Simulation summary

Formula & Symmetry & Method & a-axis lattice constant [Å] & b lattice parameter [Å] & c-axis length [Å] & ρ$_{calc}$ [g/cm^3] & Mean nearest-neighbour (NN) spacing [Å] & experimental value \\
\hline
Ag2 S3 Si1 & Cmc2$_1$, #36 & PBEsol & 11.39 & 6.878 & 6.291 & 4.583 & 2.237 & Ag2 S3 Si1 (monoclinic, P21/c): density = 4.3988 g/cm³ (calculated from X-ray cell) \\